formula  space group  method  bulk modulus [GPa]
Mg7Cd3Zn2As8  Pmm2  r2SCAN  54
Fe3Pd  P4/nmm, No. 129  r2SCAN  174
TaMo5HTe8  P-1, No. 2  r2SCAN  36
CaAl2P2  P63/mmc  r²SCAN+rVV10  75